Simulation summary

Rh(chd)(ads) → Rh(ads) + chd(ads) on Rh(100), chd: 1,3-cyclohexadiene by harmonic transition-state theory on RPBE//rev-vdW-DF2 (remark: the barrier may be far too high, as the path may not begin at the reactant's lowest pose; DFT didn't follow the whole path) → log10 k_fwd (s⁻¹) at 200 °C -2.1, log10 k_fwd (s⁻¹) at 300 °C 0.6, log10 k_fwd (s⁻¹) at 400 °C 2.6, log₁₀(k_−1/s⁻¹), reverse step, per site with θ = 1 for each reacting adsorbate, T = 300 °C 0.7
the reaction cyclo[CCHCHCHCH]* → cyclo[CCCHCHCH]* + H* on Al/Cu-terminated η2-CuAl(001) (axes b < c < a) by harmonic transition-state theory on r²SCAN+rVV10//rev-vdW-DF2 (remark: the same calculation in rev-vdW-DF2 missed its lab check on barriers) → log10 k_fwd (s⁻¹) at 200 °C -3.3, log10 k_fwd (s⁻¹) at 300 °C -0.4, log10 k_fwd (s⁻¹) at 400 °C 1.6, log₁₀(k_−1/s⁻¹), reverse step, per site with θ = 1 for each reacting adsorbate, T = 300 °C 1.7
the reaction Ru(C2H5)Cp(CO)2* → Ru(CH3CH)Cp(CO)2* + H* on Ru(10-15) precovered with 8.9 NH per nm², 1.69 nm² cell by harmonic transition-state theory on rev-vdW-DF2 (remark: this method missed its lab check on clean surfaces' barriers; may be too fast, as any rise to the separated fragments isn't counted) → log10 k_fwd (s⁻¹) at 200 °C 12.9, log10 k_fwd (s⁻¹) at 300 °C 12.9, log10 k_fwd (s⁻¹) at 400 °C 12.9, log₁₀ of the reaction probability per gas-surface collision at 300 °C, without blocking by the layer 0.0
the reaction Ir(MeCp)(chd)* → Ir(cyclo[CH2CHCHCHCHCH])(MeCp)* + H* on Ir(211) precovered with 7.7 NH per nm², 1.82 nm² cell, chd: 1,3-cyclohexadiene by harmonic transition-state theory on optB88-vdW//rev-vdW-DF2 (remark: the same calculation in rev-vdW-DF2 missed its lab check on clean surfaces' barriers; an adsorbate's ring lies on the surface, and has nearly left its metal; the barrier may be far too high, as the path may not begin at the reactant's lowest pose; the barrier may be too low, as DFT didn't follow the whole path; DFT didn't follow the whole path; may be too fast, as any rise to the separated fragments isn't counted) → log10 k_fwd (s⁻¹) at 200 °C -1.1, log10 k_fwd (s⁻¹) at 300 °C 1.5, log10 k_fwd (s⁻¹) at 400 °C 3.4
the reaction MoCp(CO)2(NO)* → Mo(CO)2(NO)* + (Cp)* on Mo(110) precovered with 11.4 O per nm², 1.75 nm² cell by harmonic transition-state theory on r²SCAN+rVV10//rev-vdW-DF2 (remark: the same calculation in rev-vdW-DF2 missed its lab check on clean surfaces' barriers; the layer rearranges into a higher form than its reference, and a lower one may exist; the layer has a lower arrangement that the search missed; may be too fast, as any rise to the separated fragments isn't counted) → log10 k_fwd (s⁻¹) at 200 °C -24.5, log10 k_fwd (s⁻¹) at 300 °C -17.9, log10 k_fwd (s⁻¹) at 400 °C -13.2
SiH3Cl* → SiH2Cl* + H* on F-precovered, Si-terminated TaSi2(10-12) (15.7 F/nm²), simulation cell of 1.53 nm² in the surface plane by harmonic transition-state theory on rev-vdW-DF2 (remark: this method missed its lab check on clean surfaces' barriers; the surface itself rearranges; the layer rearranges into a lower form than its reference; an adsorbed state may be short-lived; it may split as it lands; the layer has a lower arrangement that the search missed; counts from the reactant's rearranged layer; the top may be too high, as its layer is in a higher form than the reactant's; the search may have missed a lower arrangement of the layer; may include a further rebuilding of the surface; the saddle is mainly another motion than the bond's breaking) → log10 k_fwd (s⁻¹) at 200 °C -1.7, log10 k_fwd (s⁻¹) at 300 °C 0.4, log10 k_fwd (s⁻¹) at 400 °C 1.9
reaction Ru(acac)3* → Ru(acac)2* + acac* on Al-terminated RuAl(100) precovered with 4.3 C2H5 per nm², 1.61 nm² cell, acac: acetylacetonate by harmonic transition-state theory on optB88-vdW//rev-vdW-DF2 (remark: the same calculation in rev-vdW-DF2 missed its lab check on clean surfaces' barriers; a lower path may have been missed; only an estimate, as no saddle converged; may be too fast, as any rise to the separated fragments isn't counted) → log10 k_fwd (s⁻¹) at 200 °C -7.1, log10 k_fwd (s⁻¹) at 300 °C -3.6, log10 k_fwd (s⁻¹) at 400 °C -1.1, log₁₀ of the reaction probability per gas-surface collision at 300 °C, without blocking by the layer -16.5
SiF2CH3* → SiFCH3* + F* on Co/Si-terminated CoSi2(110) by harmonic transition-state theory on RPBE//rev-vdW-DF2 → log10 k_fwd (s⁻¹) at 200 °C 7.9, log10 k_fwd (s⁻¹) at 300 °C 8.8, log10 k_fwd (s⁻¹) at 400 °C 9.4, log₁₀(k_−1/s⁻¹), reverse step, per site with θ = 1 for each reacting adsorbate, T = 300 °C 11.0